First-principles data

[PBEsol+D3(BJ)] C20H14S2 (#14), at 2 GPa: calculated direct gap Eg,dir = 1.006 eV
[GGA-PBEsol] RuNi3Pt2 (#156): calculated band gap = 0.0 eV
[N12] Sc2Pt8P (P4/mmm), at 1.5 GPa: density of states N(E) averaged over approximately EF ± 0.4 eV = 0.387 states/eV per atom
[MS-B86bl] Sr2PtZn3Ga4 (#115): density of states N(E) averaged over approximately EF ± 0.2 eV = 0.421 states/eV per atom
[r²SCAN] CoPt2Ni9 (#164), +0.5% biaxial strain in the (0001) plane: density of states N(E) averaged over approximately EF ± 0.4 eV = 0.908 states/eV per atom, spin polarisation in the vicinity of the Fermi level = -66.14 %, max. atomic spin moment ms = 2.013 μ_B, strain energy per atom = 0.785 meV per atom, average in-plane normal stress (+ tensile, − compressive) = 2.185 GPa
[HSE] Hg2ZnSeTe2 (#156) (remark: doubtful: it includes the strain energy of another functional's geometry): formation energy from the elements = -0.4 eV atom⁻¹
[OFR2] Cs2ZnCl3F2 (#38), +0.5% uniaxial strain along [010]: density of states N(E) averaged over approximately EF ± 0.2 eV = 1.075 states/eV per atom
[HSE] Cd2Pb3SnS6 (#156): calculated direct gap Eg,dir = 0.939 eV
[BEEF-vdW] RuO4 (#15), +1% biaxial strain in the (001) plane: strain energy per atom = 0.000 meV per atom, average in-plane normal stress (+ tensile, − compressive) = 0.184 GPa
[r²SCAN] PbRhF6 (#166): mean atomic volume = 13 Å3/atom
[rVV10] KrF3 (P21/c): mean atomic volume = 16 Å3/atom
[MACE-MPA-0 (machine-learned potential)] B4PAsSb2 (#38): bulk elastic modulus = 134 GPa
[TASK] LaNi2TaO6 (#146): calculated band gap = 2.1 eV
[PET-OMat-S (machine-learned potential)] Pb2Hf2ZrO8 (C2/m), at 5 GPa: mean atomic volume = 15 Å3/atom
[r²SCAN] KGeO (I4/mmm): crystallographic density Dx = 3.131 g/cc, average nearest-neighbor distance = 2.071 angstrom, lattice parameter a = 3.722 angstrom, cell length c = 19.56 angstrom, mean bond length between the K site and its 5 nearest neighbours = 2.695 angstrom
[r²SCAN] Ti2TaC (#194), at 10 GPa: relative change in volume ΔV/V0 = -5.053 %